Relaxed structures from a DFT study of these cases:
- MoO2Cl2 adsorbed on a full inhibitor layer of butanethiol (bound by BuSH + OH* → C4H9S* + H2O; 3.8 per nm²) on hydroxylated monoclinic HfO2(-111), with 2.3 terminal OH and 2.3 bridging OH per nm²
- the reaction MoO2Cl2 → MoO2Cl* + Cl* at a full inhibitor layer of butanethiol (bound by BuSH + OH* → C4H9S* + H2O; 3.8 per nm²) on hydroxylated monoclinic HfO2(-111), with 2.3 terminal OH and 2.3 bridging OH per nm²
- the reaction O-H* + MoO2Cl2 → O-MoO2Cl* + HCl at a full inhibitor layer of butanethiol (bound by BuSH + OH* → C4H9S* + H2O; 3.8 per nm²) on hydroxylated monoclinic HfO2(-111), with 2.3 terminal OH and 2.3 bridging OH per nm²
- the reaction [C4H9S]* + MoO2Cl2 → Cl* + [C4H9S]MoO2Cl at a full inhibitor layer of butanethiol (bound by BuSH + OH* → C4H9S* + H2O; 3.8 per nm²) on hydroxylated monoclinic HfO2(-111), with 2.3 terminal OH and 2.3 bridging OH per nm²
- MoO2Cl2 adsorbed on a full inhibitor layer of butanethiol (bound by BuSH + OH* → C4H9S* + H2O; 3.8 per nm²), less one molecule per cell, on hydroxylated monoclinic HfO2(-111), with 2.3 terminal OH and 2.3 bridging OH per nm²
- the reaction [C4H9S]* + MoO2Cl2 → Cl* + [C4H9S]MoO2Cl* at a full inhibitor layer of butanethiol (bound by BuSH + OH* → C4H9S* + H2O; 3.8 per nm²), less one molecule per cell, on hydroxylated monoclinic HfO2(-111), with 2.3 terminal OH and 2.3 bridging OH per nm²
- the reaction O-H* + MoO2Cl2 → O-MoO2Cl* + HCl at a full inhibitor layer of butanethiol (bound by BuSH + OH* → C4H9S* + H2O; 3.8 per nm²), less one molecule per cell, on hydroxylated monoclinic HfO2(-111), with 2.3 terminal OH and 2.3 bridging OH per nm²
- the reaction MoO2Cl2 → MoO2Cl* + Cl* at a full inhibitor layer of butanethiol (bound by BuSH + OH* → C4H9S* + H2O; 3.8 per nm²), less one molecule per cell, on hydroxylated monoclinic HfO2(-111), with 2.3 terminal OH and 2.3 bridging OH per nm²

They can include metastable forms and reference structures, such as a clean host or a free molecule. Learned potentials proposed many of the starting structures, and made any amorphous part.

A slab (C16ClH43Hf36O73S4), relaxed in r2SCAN+rVV10 with the first 45 atoms held:
173
Lattice="11.8704 0 0 -4.9449 11.0328 0 0 0 30" pbc="T T F"
H 5.751 0.775 6.004
H 0.148 4.439 6
H 6.411 8.122 6.001
O 6.536 0.742 6.556
O 0.933 4.409 6.553
O 7.196 8.091 6.554
H 7.313 2.317 6.789
H 1.708 5.995 6.787
H -3.897 9.674 6.787
O 7.827 3.063 7.194
O 2.221 6.74 7.193
O -3.384 10.418 7.194
O 10.59 0.437 7.717
O 4.985 4.115 7.717
O -0.62 7.793 7.717
O 4.18 0.523 7.891
O -1.425 4.201 7.891
O 4.84 7.878 7.891
O 1.743 1.992 8.309
Hf 9.5 2.307 8.263
O 8.008 5.67 8.308
Hf 3.895 5.984 8.263
O 2.403 9.348 8.307
Hf -1.71 9.662 8.263
Hf 6.26 0.164 8.485
O 8.253 0.694 8.528
Hf 3.756 2.563 8.468
Hf 0.655 3.841 8.484
O 2.648 4.372 8.528
Hf -1.849 6.241 8.467
Hf 6.92 7.519 8.484
O -2.957 8.05 8.527
Hf 4.416 9.918 8.467
Hf 0.508 0.409 8.787
Hf 6.774 4.087 8.787
Hf 1.168 7.764 8.787
O 5.817 2.115 9.188
O 0.213 5.793 9.187
O 6.478 9.47 9.187
O -0.555 2.245 9.378
O 5.71 5.923 9.378
O 0.105 9.6 9.378
O 8.502 3.201 9.729
O 2.897 6.879 9.728
O -2.708 10.556 9.728
O 3.712 2.782 10.428
O -1.89 6.478 10.43
O 4.369 10.143 10.434
O 6.628 0.163 10.802
O 1.022 3.852 10.788
O 7.284 7.521 10.801
O 0.195 0.297 10.949
O 6.461 3.978 10.951
O 0.86 7.66 10.955
Hf 5.508 1.972 11.278
Hf -0.109 5.657 11.277
Hf 6.159 9.337 11.284
O 4.219 0.406 11.534
O -1.396 4.089 11.501
O 4.879 7.764 11.541
Hf -0.281 2.302 11.571
Hf 5.99 5.976 11.593
Hf 0.384 9.658 11.618
O 9.637 1.673 11.732
Hf 8.517 3.507 11.741
O 4.029 5.357 11.734
Hf 2.911 7.2 11.738
Hf -2.69 10.866 11.741
O -1.571 9.025 11.755
Hf 8.365 0.11 12.004
Hf 2.758 3.788 11.974
Hf -2.849 7.459 11.994
O 1.754 1.809 12.308
O 8.024 5.481 12.32
O 2.415 9.171 12.334
O 7.242 1.962 12.533
O 1.634 5.648 12.536
O -3.967 9.319 12.535
O 4.512 2.875 12.842
O -1.101 6.528 12.861
O 5.174 10.231 12.862
O -0.222 2.766 13.577
O 6.055 6.38 13.635
O 0.43 10.076 13.658
O 8.871 3.598 13.875
O 3.258 7.272 13.862
O -2.343 10.959 13.864
O 2.382 3.681 14.05
O -3.203 7.336 14.085
O 3.055 11.027 14.101
Hf 1.48 1.736 14.439
Hf 7.796 5.375 14.465
Hf 2.158 9.07 14.478
O 0.25 0.13 14.732
Hf 7.659 1.982 14.743
Hf 2.062 5.674 14.677
O 0.897 7.484 14.676
Hf -3.548 9.358 14.707
Hf 4.536 3.214 14.771
O 6.523 3.788 14.769
Hf -1.071 6.893 14.793
Hf 5.206 10.573 14.805
O 5.721 1.397 15.139
O 9.767 1.525 15.055
O 4.105 5.162 15.098
Hf 4.951 7.209 15.135
O 6.415 8.732 15.104
Hf -1.296 3.511 15.155
O 0.156 5.114 15.203
O -1.521 8.848 15.179
Hf -0.696 10.908 15.196
O 3.25 1.766 15.527
O -2.303 5.379 15.532
O 3.972 9.063 15.487
O 0.389 2.595 16.12
H 0.89 3.209 16.666
S 6.524 6.018 16.765
S 1.054 9.935 16.805
Cl 2.824 6.671 16.962
S -2.67 10.211 17.048
S 8.616 2.489 17.086
H 0.507 7.613 17.116
H 6.19 9.817 17.17
H 10.61 0.492 17.323
H 8.021 7.851 17.347
H 1.135 1.258 17.493
C 0.303 8.518 17.692
H -0.771 8.702 17.73
H 6.019 1.604 17.937
C 7.347 7.195 17.898
C 5.896 10.603 17.878
H 6.932 3.959 18.017
H 3.805 9.997 17.992
C 1.401 0.396 18.094
H 6.554 7.819 18.314
C 7.49 3.1 18.385
H 8.957 5.949 18.561
C 4.66 10.16 18.65
H 2.135 0.709 18.838
C 6.549 1.988 18.815
C -4.785 10.889 18.791
C 8.099 6.466 19.003
H 0.875 6.23 19.141
C 0.871 8.371 19.093
H 1.963 8.416 19.062
H 7.125 1.138 19.199
H 8.114 3.43 19.219
H 4.846 9.227 19.191
H 4.893 3.219 19.422
H 7.456 5.692 19.432
H 7.337 9.985 19.354
H 4.378 10.919 19.384
H -0.151 0.603 19.532
H 4.242 0.741 19.485
H -0.655 6.949 19.613
C 0.431 7.051 19.716
H -2.869 8.307 19.686
H 0.532 9.212 19.708
C 5.53 2.44 19.855
C 8.543 7.411 20.123
C 4.679 1.271 20.336
H 6.565 8.243 20.531
H 6.043 2.902 20.707
H -2.543 6.922 20.708
H 5.288 0.549 20.886
H 3.868 1.596 20.992
C 7.404 7.792 21.062
C 0.825 6.933 21.181
H 1.907 7.024 21.3
H 0.522 5.974 21.605
H 7.024 6.907 21.578
H 0.36 7.724 21.775
H 7.733 8.506 21.819

A slab (C16Cl2H44Hf36MoO76S4), relaxed in r2SCAN+rVV10 with the first 45 atoms held:
179
Lattice="11.8704 0 0 -4.9449 11.0328 0 0 0 30" pbc="T T F"
H 5.751 0.775 6.004
H 0.148 4.439 6
H 6.411 8.122 6.001
O 6.536 0.742 6.556
O 0.933 4.409 6.553
O 7.196 8.091 6.554
H 7.313 2.317 6.789
H 1.708 5.995 6.787
H -3.897 9.674 6.787
O 7.827 3.063 7.194
O 2.221 6.74 7.193
O -3.384 10.418 7.194
O 10.59 0.437 7.717
O 4.985 4.115 7.717
O -0.62 7.793 7.717
O 4.18 0.523 7.891
O -1.425 4.201 7.891
O 4.84 7.878 7.891
O 1.743 1.992 8.309
Hf 9.5 2.307 8.263
O 8.008 5.67 8.308
Hf 3.895 5.984 8.263
O 2.403 9.348 8.307
Hf -1.71 9.662 8.263
Hf 6.26 0.164 8.485
O 8.253 0.694 8.528
Hf 3.756 2.563 8.468
Hf 0.655 3.841 8.484
O 2.648 4.372 8.528
Hf -1.849 6.241 8.467
Hf 6.92 7.519 8.484
O -2.957 8.05 8.527
Hf 4.416 9.918 8.467
Hf 0.508 0.409 8.787
Hf 6.774 4.087 8.787
Hf 1.168 7.764 8.787
O 5.817 2.115 9.188
O 0.213 5.793 9.187
O 6.478 9.47 9.187
O -0.555 2.245 9.378
O 5.71 5.923 9.378
O 0.105 9.6 9.378
O 8.502 3.201 9.729
O 2.897 6.879 9.728
O -2.708 10.556 9.728
O 3.717 2.782 10.44
O -1.898 6.46 10.427
O 4.358 10.123 10.431
O 6.621 0.164 10.821
O 1.027 3.849 10.796
O 7.273 7.516 10.79
O 0.197 0.298 10.947
O 6.461 3.974 10.949
O 0.862 7.653 10.949
Hf 5.492 1.986 11.313
Hf -0.107 5.654 11.274
Hf 6.156 9.332 11.277
O -1.393 4.096 11.53
O 4.221 0.408 11.565
Hf -0.279 2.298 11.565
Hf 5.99 5.964 11.585
O 4.879 7.758 11.576
Hf 0.381 9.649 11.61
O 9.623 1.676 11.702
Hf 8.517 3.517 11.738
O 4.021 5.346 11.717
Hf 2.917 7.176 11.743
O -1.579 9.031 11.712
Hf -2.692 10.86 11.738
Hf 8.364 0.113 11.999
Hf 2.777 3.77 11.998
Hf -2.852 7.466 11.977
O 1.775 1.809 12.313
O 8.015 5.493 12.316
O 2.415 9.134 12.345
O 1.622 5.639 12.549
O -3.974 9.312 12.518
O 7.244 1.976 12.55
O -1.067 6.61 12.835
O 5.173 10.248 12.84
O 4.537 2.909 12.907
O -0.237 2.676 13.557
O 5.976 6.272 13.631
O 0.402 9.994 13.66
O 8.839 3.606 13.867
O 3.242 7.189 13.918
O -2.361 10.914 13.858
O 2.458 3.703 14.094
O -3.209 7.335 14.055
O 3.005 11.009 14.069
Hf 1.448 1.702 14.432
Hf 7.743 5.381 14.48
Hf 2.141 9.049 14.467
Hf 7.63 1.982 14.711
Hf 1.984 5.642 14.69
Hf -3.538 9.339 14.711
O 0.252 0.1 14.764
O 6.5 3.775 14.838
Hf -1.107 6.867 14.78
Hf 5.192 10.56 14.778
Hf 4.509 3.205 14.916
O 0.037 5.065 14.934
O 9.712 1.481 14.982
O 0.93 7.449 14.99
O 6.398 8.751 15.03
O 5.677 1.397 15.075
Hf -1.339 3.488 15.132
Hf 5.016 7.24 15.169
O -1.497 8.826 15.169
Hf -0.717 10.876 15.197
O 3.949 9.054 15.438
O 3.218 1.699 15.502
O 3.967 5.253 15.583
O -2.346 5.4 15.564
O 0.354 2.552 16.067
O 6.703 6.258 16.096
H 0.928 3.118 16.616
S 1.221 10.163 16.745
S 8.854 2.634 17.008
H 6.942 6.265 17.032
S -2.635 10.089 17.062
S 1.88 4.896 17.248
O 4.31 7.232 17.234
H 10.692 0.351 17.311
H 6.206 9.651 17.262
H 1.179 1.146 17.49
H -0.121 8.336 17.541
Cl 4.746 3.364 17.721
H -0.368 5.263 17.914
H 1.602 8.118 17.947
C 0.776 8.834 17.917
C 5.944 10.485 17.922
H 7.195 4.03 17.987
Mo 4.039 5.69 18.016
C 1.45 0.29 18.102
H 8.803 4.736 18.141
H 3.848 9.927 18.07
C 8.228 3.81 18.235
C 0.57 5.168 18.473
C 4.697 10.134 18.723
H 2.197 0.619 18.829
C -4.728 10.788 18.82
H 0.093 3.135 19.012
H 0.78 6.119 18.962
H 7.408 1.349 19.134
Cl 6.091 5.898 19.21
H -1.404 7.36 19.182
H -0.198 10.264 19.177
H 4.871 9.248 19.34
C 0.543 9.464 19.286
O 3.172 6.056 19.409
H 7.397 9.889 19.392
H 4.422 10.963 19.38
C 0.514 4.03 19.485
H -0.088 0.514 19.553
C 8.332 3.226 19.639
H 1.474 9.94 19.607
H 9.351 2.85 19.791
H 1.533 3.776 19.795
C 7.337 2.107 19.921
H 6.323 2.512 19.864
H -2.053 8.755 20.023
C -1.335 7.936 20.108
H 8.182 4.034 20.366
H -1.307 4.716 20.409
H 0.792 7.658 20.44
C 0.069 8.478 20.352
C -0.302 4.412 20.715
H -1.657 7.286 20.924
H 0.158 5.29 21.182
C 7.562 1.472 21.286
H -0.846 2.389 21.28
H 0.089 8.99 21.319
H 8.564 1.039 21.361
H 6.842 0.675 21.482
C -0.382 3.274 21.722
H 7.465 2.212 22.084
H 0.614 2.988 22.067
H -0.973 3.555 22.595

A slab (C16Cl2H44Hf36MoO76S4), relaxed in r2SCAN+rVV10 with the first 45 atoms held:
179
Lattice="11.8704 0 0 -4.9449 11.0328 0 0 0 30" pbc="T T F"
H 5.751 0.775 6.004
H 0.148 4.439 6
H 6.411 8.122 6.001
O 6.536 0.742 6.556
O 0.933 4.409 6.553
O 7.196 8.091 6.554
H 7.313 2.317 6.789
H 1.708 5.995 6.787
H -3.897 9.674 6.787
O 7.827 3.063 7.194
O 2.221 6.74 7.193
O -3.384 10.418 7.194
O 10.59 0.437 7.717
O 4.985 4.115 7.717
O -0.62 7.793 7.717
O 4.18 0.523 7.891
O -1.425 4.201 7.891
O 4.84 7.878 7.891
O 1.743 1.992 8.309
Hf 9.5 2.307 8.263
O 8.008 5.67 8.308
Hf 3.895 5.984 8.263
O 2.403 9.348 8.307
Hf -1.71 9.662 8.263
Hf 6.26 0.164 8.485
O 8.253 0.694 8.528
Hf 3.756 2.563 8.468
Hf 0.655 3.841 8.484
O 2.648 4.372 8.528
Hf -1.849 6.241 8.467
Hf 6.92 7.519 8.484
O -2.957 8.05 8.527
Hf 4.416 9.918 8.467
Hf 0.508 0.409 8.787
Hf 6.774 4.087 8.787
Hf 1.168 7.764 8.787
O 5.817 2.115 9.188
O 0.213 5.793 9.187
O 6.478 9.47 9.187
O -0.555 2.245 9.378
O 5.71 5.923 9.378
O 0.105 9.6 9.378
O 8.502 3.201 9.729
O 2.897 6.879 9.728
O -2.708 10.556 9.728
O 3.714 2.775 10.435
O -1.895 6.464 10.428
O 4.362 10.132 10.435
O 6.624 0.165 10.815
O 1.02 3.848 10.792
O 7.278 7.521 10.794
O 0.192 0.295 10.946
O 0.863 7.658 10.95
O 6.46 3.972 10.951
Hf 5.502 1.979 11.296
Hf -0.11 5.655 11.273
Hf 6.156 9.335 11.282
O -1.392 4.092 11.532
O 4.222 0.41 11.563
Hf -0.283 2.293 11.574
Hf 5.991 5.968 11.58
O 4.877 7.761 11.555
Hf 0.381 9.654 11.614
O 9.624 1.67 11.711
Hf 8.519 3.51 11.74
O 4.022 5.349 11.722
Hf 2.918 7.187 11.742
O -1.577 9.034 11.723
Hf -2.694 10.865 11.74
Hf 8.365 0.106 12.007
Hf 2.761 3.775 11.977
Hf -2.85 7.469 11.981
O 1.76 1.804 12.308
O 8.029 5.486 12.309
O 2.413 9.15 12.34
O 1.624 5.645 12.541
O -3.971 9.321 12.527
O 7.241 1.968 12.553
O -1.062 6.603 12.839
O 4.524 2.904 12.875
O 5.174 10.238 12.86
O -0.258 2.662 13.579
O 6.017 6.319 13.609
O 0.411 10.013 13.666
O 8.857 3.593 13.871
O 3.236 7.233 13.897
O -2.356 10.94 13.873
O 2.395 3.668 14.052
O -3.2 7.341 14.056
O 3.03 11.007 14.091
Hf 1.453 1.715 14.445
Hf 7.763 5.383 14.463
Hf 2.153 9.05 14.474
Hf 7.638 1.985 14.726
Hf 2.011 5.633 14.672
Hf -3.542 9.346 14.716
O 0.246 0.104 14.777
Hf 4.507 3.231 14.827
O 6.5 3.786 14.804
Hf -1.087 6.876 14.781
Hf 5.192 10.545 14.806
O 0.057 5.064 14.984
O 0.939 7.451 14.967
O 5.69 1.408 15.089
O 9.713 1.475 15.08
O 6.404 8.741 15.07
Hf -1.332 3.492 15.157
Hf 5.009 7.19 15.163
O -1.494 8.837 15.171
Hf -0.707 10.896 15.201
O 3.998 5.224 15.279
O 3.237 1.744 15.533
O 3.956 9.018 15.484
O -2.337 5.411 15.556
O 0.383 2.587 16.098
O 6.718 6.231 16.093
H 0.957 3.163 16.635
S 1.211 10.146 16.756
H 7.112 6.498 16.928
S 8.736 2.721 17.026
S -2.647 10.09 17.074
H 10.689 0.399 17.329
O 4.369 7.036 17.287
H 6.164 9.69 17.287
S 1.966 5.068 17.363
H -0.155 8.293 17.443
H 1.182 1.156 17.505
H -0.361 5.399 17.661
H 6.989 4.196 17.77
O 4.746 4.273 17.818
C 0.692 8.817 17.895
C 5.923 10.534 17.945
H 1.525 8.117 18.004
C 1.444 0.296 18.117
H 3.823 9.985 18.095
C 7.956 3.9 18.176
H 8.594 4.787 18.22
C 0.465 5.272 18.37
Mo 4.168 5.736 18.423
H -0.157 3.233 18.733
C 4.666 10.218 18.748
H 2.194 0.616 18.844
C -4.739 10.813 18.838
H 6.966 1.383 18.886
H 0.562 6.199 18.933
H -0.416 10.253 19.02
C 0.287 9.438 19.224
H 5.772 2.594 19.308
C 0.235 4.085 19.301
H 9.327 0.041 19.367
H 4.834 9.361 19.407
H 7.373 9.909 19.41
C 7.801 3.256 19.55
H -0.082 0.544 19.573
C 6.735 2.17 19.613
H -1.164 7.91 19.645
H 1.193 3.771 19.723
H 1.167 9.891 19.695
Cl 5.965 6.304 19.768
H 8.764 2.831 19.853
H -1.695 4.711 20.039
C -0.368 8.446 20.177
H 7.561 4.039 20.277
Cl 2.857 5.958 20.332
C -0.716 4.433 20.442
H 0.368 7.696 20.49
H 10.677 2.37 20.926
C 6.618 1.576 21.009
H -0.335 5.317 20.963
H 5.82 0.833 21.064
H -1.727 9.845 21.118
H 7.55 1.087 21.308
C -0.858 3.281 21.427
C -0.953 9.129 21.406
H 6.402 2.352 21.749
H 0.101 3.061 21.901
H -0.185 9.677 21.957
H -1.406 8.409 22.089
H 10.292 3.511 22.213

A slab (C16Cl2H44Hf36MoO76S4), relaxed in r2SCAN+rVV10 with the first 45 atoms held:
179
Lattice="11.8704 0 0 -4.9449 11.0328 0 0 0 30" pbc="T T F"
H 5.751 0.775 6.004
H 0.148 4.439 6
H 6.411 8.122 6.001
O 6.536 0.742 6.556
O 0.933 4.409 6.553
O 7.196 8.091 6.554
H 7.313 2.317 6.789
H 1.708 5.995 6.787
H -3.897 9.674 6.787
O 7.827 3.063 7.194
O 2.221 6.74 7.193
O -3.384 10.418 7.194
O 10.59 0.437 7.717
O 4.985 4.115 7.717
O -0.62 7.793 7.717
O 4.18 0.523 7.891
O -1.425 4.201 7.891
O 4.84 7.878 7.891
O 1.743 1.992 8.309
Hf 9.5 2.307 8.263
O 8.008 5.67 8.308
Hf 3.895 5.984 8.263
O 2.403 9.348 8.307
Hf -1.71 9.662 8.263
Hf 6.26 0.164 8.485
O 8.253 0.694 8.528
Hf 3.756 2.563 8.468
Hf 0.655 3.841 8.484
O 2.648 4.372 8.528
Hf -1.849 6.241 8.467
Hf 6.92 7.519 8.484
O -2.957 8.05 8.527
Hf 4.416 9.918 8.467
Hf 0.508 0.409 8.787
Hf 6.774 4.087 8.787
Hf 1.168 7.764 8.787
O 5.817 2.115 9.188
O 0.213 5.793 9.187
O 6.478 9.47 9.187
O -0.555 2.245 9.378
O 5.71 5.923 9.378
O 0.105 9.6 9.378
O 8.502 3.201 9.729
O 2.897 6.879 9.728
O -2.708 10.556 9.728
O 3.716 2.781 10.441
O -1.898 6.458 10.427
O 4.357 10.122 10.432
O 6.62 0.164 10.822
O 1.027 3.848 10.796
O 7.272 7.515 10.79
O 0.197 0.298 10.947
O 6.46 3.974 10.949
O 0.863 7.653 10.949
Hf 5.491 1.986 11.313
Hf -0.106 5.653 11.274
Hf 6.155 9.332 11.276
O -1.393 4.095 11.533
O 4.221 0.409 11.568
Hf -0.279 2.297 11.565
Hf 5.99 5.963 11.584
O 4.879 7.758 11.579
Hf 0.38 9.649 11.609
O 9.623 1.676 11.701
Hf 8.517 3.516 11.738
O 4.02 5.346 11.715
Hf 2.917 7.175 11.743
O -1.58 9.032 11.711
Hf -2.693 10.861 11.738
Hf 8.363 0.113 11.998
Hf 2.776 3.771 11.999
Hf -2.852 7.465 11.976
O 1.773 1.809 12.315
O 8.016 5.492 12.317
O 2.415 9.133 12.347
O 1.622 5.638 12.55
O -3.974 9.312 12.517
O 7.242 1.978 12.55
O -1.064 6.613 12.834
O 5.174 10.251 12.839
O 4.537 2.913 12.908
O -0.24 2.671 13.561
O 5.977 6.266 13.629
O 0.401 9.99 13.66
O 8.837 3.604 13.869
O 3.239 7.187 13.918
O -2.365 10.913 13.859
O 2.455 3.7 14.096
O -3.208 7.334 14.054
O 3.005 11.009 14.068
Hf 1.446 1.701 14.435
Hf 7.743 5.379 14.481
Hf 2.139 9.049 14.468
Hf 7.629 1.982 14.714
Hf 1.988 5.638 14.696
Hf -3.539 9.336 14.71
O 0.25 0.097 14.77
O 6.499 3.775 14.849
Hf -1.105 6.866 14.777
Hf 5.19 10.559 14.776
Hf 4.508 3.206 14.915
O 0.038 5.063 14.931
O 9.71 1.48 14.988
O 0.933 7.447 15.005
O 6.395 8.748 15.017
O 5.673 1.398 15.067
Hf -1.34 3.486 15.134
Hf 5.016 7.237 15.161
O -1.495 8.826 15.166
Hf -0.719 10.877 15.195
O 3.948 9.053 15.435
O 3.216 1.698 15.504
O 3.966 5.252 15.581
O -2.344 5.4 15.563
O 0.349 2.545 16.071
O 6.705 6.264 16.094
H 0.91 3.102 16.641
S 1.228 10.193 16.741
S 8.846 2.634 17.014
H 6.929 6.247 17.033
S -2.639 10.074 17.061
O 4.31 7.238 17.222
H 6.157 9.623 17.233
S 1.839 4.902 17.267
H 10.662 0.325 17.35
H 1.124 1.103 17.514
H -0.327 5.765 17.605
H -0.084 8.362 17.561
Cl 4.682 3.376 17.745
C 0.805 8.876 17.93
C 5.914 10.437 17.926
H 7.173 4.019 17.983
Mo 4.008 5.715 18.024
H 1.642 8.173 17.964
C 1.419 0.244 18.113
H 8.774 4.747 18.127
H 3.814 9.898 18.084
C 8.21 3.816 18.232
C 0.443 5.428 18.307
H -0.476 3.498 18.627
C 4.675 10.072 18.732
H 2.156 0.579 18.847
C -4.743 10.693 18.819
H 0.787 6.286 18.883
H 7.468 1.339 19.152
C -0.096 4.34 19.219
Cl 6.05 5.886 19.225
H -1.368 7.427 19.214
H -0.193 10.291 19.189
H 4.847 9.163 19.315
C 0.568 9.511 19.296
H 7.397 9.765 19.334
O 3.136 6.144 19.395
H 4.42 10.879 19.424
H -0.098 0.371 19.598
C 8.317 3.253 19.646
H 1.491 10.012 19.605
H -0.967 4.769 19.729
H 6.327 2.473 19.841
H 9.343 2.911 19.821
H 1.717 3.313 19.755
C 7.354 2.106 19.926
H -2.008 8.764 20.146
C -1.27 7.958 20.163
C 0.901 3.845 20.258
H 8.13 4.066 20.358
H 0.867 7.708 20.445
C 0.132 8.518 20.374
H -0.254 2.092 20.811
H 1.361 4.704 20.756
H -1.546 7.266 20.962
C 7.574 1.497 21.303
C 0.242 2.939 21.289
H 0.167 9.03 21.341
H 8.593 1.112 21.407
H 6.887 0.67 21.493
H -0.518 3.482 21.855
H 0.97 2.543 21.998
H 7.424 2.241 22.09

A slab (C16H44Hf36O74S4), relaxed in r2SCAN+rVV10 with the first 45 atoms held:
174
Lattice="11.8704 0 0 -4.9449 11.0328 0 0 0 30" pbc="T T F"
H 5.751 0.775 6.004
H 0.148 4.439 6
H 6.411 8.122 6.001
O 6.536 0.742 6.556
O 0.933 4.409 6.553
O 7.196 8.091 6.554
H 7.313 2.317 6.789
H 1.708 5.995 6.787
H -3.897 9.674 6.787
O 7.827 3.063 7.194
O 2.221 6.74 7.193
O -3.384 10.418 7.194
O 10.59 0.437 7.717
O 4.985 4.115 7.717
O -0.62 7.793 7.717
O 4.18 0.523 7.891
O -1.425 4.201 7.891
O 4.84 7.878 7.891
O 1.743 1.992 8.309
Hf 9.5 2.307 8.263
O 8.008 5.67 8.308
Hf 3.895 5.984 8.263
O 2.403 9.348 8.307
Hf -1.71 9.662 8.263
Hf 6.26 0.164 8.485
O 8.253 0.694 8.528
Hf 3.756 2.563 8.468
Hf 0.655 3.841 8.484
O 2.648 4.372 8.528
Hf -1.849 6.241 8.467
Hf 6.92 7.519 8.484
O -2.957 8.05 8.527
Hf 4.416 9.918 8.467
Hf 0.508 0.409 8.787
Hf 6.774 4.087 8.787
Hf 1.168 7.764 8.787
O 5.817 2.115 9.188
O 0.213 5.793 9.187
O 6.478 9.47 9.187
O -0.555 2.245 9.378
O 5.71 5.923 9.378
O 0.105 9.6 9.378
O 8.502 3.201 9.729
O 2.897 6.879 9.728
O -2.708 10.556 9.728
O 3.714 2.784 10.438
O -1.898 6.465 10.426
O 4.366 10.142 10.438
O 6.626 0.163 10.822
O 1.019 3.837 10.785
O 7.281 7.522 10.785
O 6.465 3.969 10.945
O 0.861 7.663 10.948
O 0.198 0.301 10.951
Hf 5.496 1.983 11.301
Hf -0.102 5.651 11.276
Hf 6.151 9.333 11.284
O -1.39 4.089 11.536
Hf 5.994 5.965 11.536
O 4.873 7.761 11.544
O 4.222 0.414 11.566
Hf -0.277 2.296 11.581
Hf 0.384 9.654 11.613
O 9.629 1.663 11.721
Hf 8.526 3.5 11.74
O 4.033 5.351 11.715
Hf 2.902 7.172 11.746
O -1.579 9.042 11.724
Hf -2.695 10.875 11.739
Hf 8.366 0.099 12.017
Hf 2.756 3.796 11.993
Hf -2.845 7.473 11.976
O 1.762 1.821 12.326
O 8.031 5.478 12.311
O 2.419 9.144 12.351
O 1.621 5.634 12.514
O -3.971 9.324 12.521
O 7.247 1.962 12.557
O -1.072 6.61 12.832
O 4.532 2.923 12.881
O 5.175 10.223 12.879
O -0.262 2.666 13.591
O 6.039 6.357 13.552
O 0.42 10.01 13.662
O 8.866 3.587 13.877
O 3.22 7.207 13.893
O -2.361 10.95 13.868
O 2.431 3.701 14.082
O -3.209 7.345 14.059
O 3.052 10.992 14.116
Hf 7.774 5.384 14.449
Hf 1.452 1.73 14.459
Hf 2.156 9.035 14.481
Hf 7.65 1.986 14.728
Hf -3.54 9.361 14.701
O 0.238 0.119 14.782
Hf 4.516 3.239 14.839
O 6.512 3.811 14.808
Hf 2.006 5.628 14.8
Hf -1.089 6.878 14.773
Hf 5.188 10.532 14.831
O 0.036 5.068 14.947
O 5.697 1.407 15.038
Hf 5.02 7.151 15.049
O 0.922 7.462 14.953
O 9.715 1.471 15.129
O 6.416 8.741 15.074
Hf -1.329 3.493 15.177
O -1.5 8.847 15.16
Hf -0.704 10.897 15.181
O 4.102 5.264 15.334
O 3.253 1.739 15.526
O 3.964 8.951 15.526
O -2.353 5.416 15.554
O 0.417 2.64 16.108
O 6.665 6.281 16.121
H 1.001 3.291 16.558
H 7.188 6.907 16.634
S 1.201 10.162 16.753
S 8.65 2.749 17.06
S -2.673 10.087 17.065
H 6.093 9.807 17.159
H 5.682 2.258 17.302
S 2.125 5.177 17.307
H 10.594 0.492 17.416
H 5.073 3.93 17.491
H 7.405 4.782 17.461
H -0.295 5.388 17.501
H -0.187 8.353 17.5
H 1.135 1.138 17.553
H 1.515 8.1 17.947
C 0.706 8.833 17.907
C 5.846 10.564 17.916
C 5.391 3.022 18.031
H 3.741 10.022 18.035
C 1.385 0.25 18.131
C 7.767 3.973 18.09
H 3.368 2.282 18.237
C 0.537 5.277 18.208
H 0.03 3.2 18.514
C 4.608 10.128 18.689
H 8.514 4.38 18.772
H 0.566 6.188 18.808
C -4.804 10.734 18.816
H 2.118 0.538 18.887
C 4.231 2.502 18.864
C 6.61 3.374 18.877
C 0.293 4.076 19.117
H -1.563 7.429 19.106
H -0.306 10.253 19.143
H 4.779 9.169 19.188
C 0.434 9.456 19.271
H 7.296 9.779 19.303
H 4.519 1.588 19.392
H 6.945 2.481 19.416
H 4.358 10.866 19.456
H -0.126 0.402 19.617
H 3.922 3.242 19.606
H 1.219 3.822 19.643
H 6.308 4.106 19.637
H -1.633 4.884 19.619
H 1.355 9.933 19.622
H 10.064 2.428 19.98
H -2.185 8.81 19.993
C -0.823 4.347 20.123
C -1.489 7.969 20.053
C -0.074 8.467 20.321
H 0.62 7.622 20.401
C -1.37 3.072 20.749
H -1.83 7.298 20.843
H -0.455 5.027 20.898
H -0.577 2.508 21.247
H -0.051 8.964 21.295
H 9.727 3.283 21.49
